Simulation summary

NbW4Mo [P3m1]
functional: PET-OMat-S (machine-learned potential)
C44: 126.4 GPa
Voigt-Reuss-Hill Poisson ratio ν_VRH: 0.314
longitudinal sound speed in the polycrystalline material: 5.182 km/s
shear sound speed (polycrystalline): 2.698 km/s
Debye characteristic temperature from elastic data: 353.8 K

ScPd2Sb [I4/mmm]
functional: PET-MAD-S 1.6 (machine-learned potential)
C44: 45.17 GPa
Voigt-Reuss-Hill Poisson ratio ν_VRH: 0.380
longitudinal sound speed in the polycrystalline material: 4.135 km/s
shear sound speed (polycrystalline): 1.822 km/s
Debye characteristic temperature from elastic data: 234.9 K

HfTi2NbN4 [P3m1]
functional: MACE-MPA-0 (machine-learned potential)
C44: 140.6 GPa
Voigt-Reuss-Hill Poisson ratio ν_VRH: 0.247
longitudinal sound speed in the polycrystalline material: 7.691 km/s
shear sound speed (polycrystalline): 4.455 km/s
Debye characteristic temperature from elastic data: 675.5 K

Ti3MoC4 [R-3m]
functional: GFN1-xTB (tight binding)
C44: 127.5 GPa
Voigt-Reuss-Hill Poisson ratio ν_VRH: 0.271
longitudinal sound speed in the polycrystalline material: 8.129 km/s
shear sound speed (polycrystalline): 4.559 km/s
Debye characteristic temperature from elastic data: 701.5 K

LaPdIrGe2 [I-4m2]
functional: SevenNet-0 (machine-learned potential)
C44: 25.25 GPa
Voigt-Reuss-Hill Poisson ratio ν_VRH: 0.392
longitudinal sound speed in the polycrystalline material: 3.820 km/s
shear sound speed (polycrystalline): 1.609 km/s
Debye characteristic temperature from elastic data: 201.3 K

V3Cr [P4/mmm]
functional: PET-OMat-S (machine-learned potential)
C44: 3.66 GPa
Voigt-Reuss-Hill Poisson ratio ν_VRH: 0.453

TiV3C2N2 [I4/mmm]
functional: PET-MAD-S 1.6 (machine-learned potential)
C44: 91.57 GPa
Voigt-Reuss-Hill Poisson ratio ν_VRH: 0.273
longitudinal sound speed in the polycrystalline material: 8.603 km/s
shear sound speed (polycrystalline): 4.810 km/s
Debye characteristic temperature from elastic data: 765.1 K

BeSnSb2 [I-42d]
functional: PET-OMAD-S (machine-learned potential)
C44: 33.19 GPa
Voigt-Reuss-Hill Poisson ratio ν_VRH: 0.283
longitudinal sound speed in the polycrystalline material: 3.876 km/s
shear sound speed (polycrystalline): 2.134 km/s
Debye characteristic temperature from elastic data: 234.7 K

Ga3B2NP4 [R3m]
functional: PET-MAD-S 1.6 (machine-learned potential)
C44: 79.63 GPa
Voigt-Reuss-Hill Poisson ratio ν_VRH: 0.219
empirically predicted hardness HV: 12.69 GPa
longitudinal sound speed in the polycrystalline material: 7.513 km/s
shear sound speed (polycrystalline): 4.507 km/s
Debye characteristic temperature from elastic data: 604.6 K

V2MoRh [P4/mmm]
functional: MACE-MPA-0 (machine-learned potential)
C44: 76.92 GPa
Voigt-Reuss-Hill Poisson ratio ν_VRH: 0.342
longitudinal sound speed in the polycrystalline material: 6.130 km/s
shear sound speed (polycrystalline): 3.006 km/s
Debye characteristic temperature from elastic data: 414.8 K

Ga3Al3P2Sb4 [P3m1]
functional: PET-MAD-S 1.6 (machine-learned potential)
C44: 27.60 GPa
Voigt-Reuss-Hill Poisson ratio ν_VRH: 0.261
empirically predicted hardness HV: 4.945 GPa
longitudinal sound speed in the polycrystalline material: 4.774 km/s
shear sound speed (polycrystalline): 2.716 km/s
Debye characteristic temperature from elastic data: 302.8 K

MgTaIr2 [P4/mmm]
functional: SevenNet-l3i5 (machine-learned potential)
C44: 56.32 GPa
Voigt-Reuss-Hill Poisson ratio ν_VRH: 0.336
longitudinal sound speed in the polycrystalline material: 3.963 km/s
shear sound speed (polycrystalline): 1.972 km/s
Debye characteristic temperature from elastic data: 259.5 K

MgScTa [P3m1]
functional: PET-MAD-S 1.6 (machine-learned potential)
C44: 19.65 GPa
Voigt-Reuss-Hill Poisson ratio ν_VRH: 0.375
longitudinal sound speed in the polycrystalline material: 3.859 km/s
shear sound speed (polycrystalline): 1.726 km/s
Debye characteristic temperature from elastic data: 210.2 K

HfAuCuZn [F-43m]
functional: DFT-PBEsol
C44: 50.67 GPa
Voigt-Reuss-Hill Poisson ratio ν_VRH: 0.424

MgCuPdZn [F-43m]
functional: DFT-PBEsol
C44: 71.86 GPa
directionally averaged bare plasma frequency: 8.462 eV
mean ρ0 × λ over crystal directions: 7.595 10⁻¹⁶ Ω m²
Voigt-Reuss-Hill Poisson ratio ν_VRH: 0.392

Hg3Zn4S7 [I-4m2]
functional: Stillinger-Weber (force field)
C44: 20.21 GPa
Voigt-Reuss-Hill Poisson ratio ν_VRH: 0.370
longitudinal sound speed in the polycrystalline material: 4.261 km/s
shear sound speed (polycrystalline): 1.933 km/s
Debye characteristic temperature from elastic data: 231.8 K

SrPd2GaP [I4mm]
functional: PET-OMAD-S (machine-learned potential)
C44: 48.12 GPa
Voigt-Reuss-Hill Poisson ratio ν_VRH: 0.321
longitudinal sound speed in the polycrystalline material: 4.272 km/s
shear sound speed (polycrystalline): 2.193 km/s
Debye characteristic temperature from elastic data: 277.2 K

ZrTa2Al4 [I4/mmm]
functional: EAM (force field)
C44: 26.11 GPa
Voigt-Reuss-Hill Poisson ratio ν_VRH: 0.411
longitudinal sound speed in the polycrystalline material: 4.524 km/s
shear sound speed (polycrystalline): 1.760 km/s
Debye characteristic temperature from elastic data: 225.4 K

Au2HgPbTe4 [I-42m]
functional: MACE-MPA-0 (machine-learned potential)
C44: 7.77 GPa
Voigt-Reuss-Hill Poisson ratio ν_VRH: 0.408
longitudinal sound speed in the polycrystalline material: 2.370 km/s
shear sound speed (polycrystalline): 0.933 km/s
Debye characteristic temperature from elastic data: 95.59 K

Pb4CdS5 [R-3m]
functional: PET-OMAD-S (machine-learned potential)
C44: 35.54 GPa
Voigt-Reuss-Hill Poisson ratio ν_VRH: 0.324
longitudinal sound speed in the polycrystalline material: 3.432 km/s
shear sound speed (polycrystalline): 1.752 km/s
Debye characteristic temperature from elastic data: 201.5 K

Ir3Au [R-3m]
functional: MACE-MPA-0 (machine-learned potential)
C44: 56.72 GPa
Voigt-Reuss-Hill Poisson ratio ν_VRH: 0.344
longitudinal sound speed in the polycrystalline material: 4.421 km/s
shear sound speed (polycrystalline): 2.158 km/s
Debye characteristic temperature from elastic data: 292.1 K

B4P2AsSb [P3m1]
functional: PET-OMat-S (machine-learned potential)
C44: 96.15 GPa
Voigt-Reuss-Hill Poisson ratio ν_VRH: 0.167
empirically predicted hardness HV: 16.96 GPa
longitudinal sound speed in the polycrystalline material: 7.901 km/s
shear sound speed (polycrystalline): 4.995 km/s
Debye characteristic temperature from elastic data: 680.2 K

NiAgCu3 [R3m]
functional: EAM (force field)
C44: 26.42 GPa
Voigt-Reuss-Hill Poisson ratio ν_VRH: 0.389
longitudinal sound speed in the polycrystalline material: 4.141 km/s
shear sound speed (polycrystalline): 1.767 km/s
Debye characteristic temperature from elastic data: 252.5 K

ZrNiAuAl [P-3m1]
functional: EAM (force field)
C44: 23.76 GPa
Voigt-Reuss-Hill Poisson ratio ν_VRH: 0.449
longitudinal sound speed in the polycrystalline material: 3.778 km/s
shear sound speed (polycrystalline): 1.151 km/s
Debye characteristic temperature from elastic data: 149.6 K

ZnSc2O [R3m]
functional: SevenNet-l3i5 (machine-learned potential)
C44: 63.27 GPa
Voigt-Reuss-Hill Poisson ratio ν_VRH: 0.319
longitudinal sound speed in the polycrystalline material: 7.023 km/s
shear sound speed (polycrystalline): 3.622 km/s
Debye characteristic temperature from elastic data: 479.0 K

Zn3Se2Te [P3m1]
functional: Stillinger-Weber (force field)
C44: 25.52 GPa
Voigt-Reuss-Hill Poisson ratio ν_VRH: 0.316
longitudinal sound speed in the polycrystalline material: 4.729 km/s
shear sound speed (polycrystalline): 2.451 km/s
Debye characteristic temperature from elastic data: 280.3 K

YNi2GeAs [I4mm]
functional: PET-OMat-S (machine-learned potential)
C44: 56.07 GPa
Voigt-Reuss-Hill Poisson ratio ν_VRH: 0.318
longitudinal sound speed in the polycrystalline material: 4.930 km/s
shear sound speed (polycrystalline): 2.545 km/s
Debye characteristic temperature from elastic data: 335.9 K

In2GaAlSb4 [I-4]
functional: PET-OMat-S+D3(BJ) (machine-learned potential)
C44: 29.79 GPa
highest Γ-point phonon frequency of the simulation cell: 308.1 cm^-1
Voigt-Reuss-Hill Poisson ratio ν_VRH: 0.291
empirically predicted hardness HV: 3.386 GPa
longitudinal sound speed in the polycrystalline material: 3.785 km/s
shear sound speed (polycrystalline): 2.056 km/s

HgBeZn2S4 [R3m]
functional: PET-OMat-S (machine-learned potential)
C44: 26.33 GPa
Voigt-Reuss-Hill Poisson ratio ν_VRH: 0.311
longitudinal sound speed in the polycrystalline material: 4.651 km/s
shear sound speed (polycrystalline): 2.437 km/s
Debye characteristic temperature from elastic data: 297.9 K

BaNi3Cu2 [P6/mmm]
functional: MACE-MPA-0 (machine-learned potential)
C44: 44.56 GPa
Voigt-Reuss-Hill Poisson ratio ν_VRH: 0.310
longitudinal sound speed in the polycrystalline material: 4.219 km/s
shear sound speed (polycrystalline): 2.214 km/s
Debye characteristic temperature from elastic data: 292.3 K

YRu2Ga3 [P6/mmm]
functional: PET-MAD-S 1.6 (machine-learned potential)
C44: 82.31 GPa
Voigt-Reuss-Hill Poisson ratio ν_VRH: 0.302
longitudinal sound speed in the polycrystalline material: 5.229 km/s
shear sound speed (polycrystalline): 2.786 km/s
Debye characteristic temperature from elastic data: 360.7 K

K3Ta2BiO9 [P-3m1]
functional: MACE-MPA-0 (machine-learned potential)
C44: 110.5 GPa
Voigt-Reuss-Hill Poisson ratio ν_VRH: 0.226
longitudinal sound speed in the polycrystalline material: 6.343 km/s
shear sound speed (polycrystalline): 3.775 km/s
Debye characteristic temperature from elastic data: 518.1 K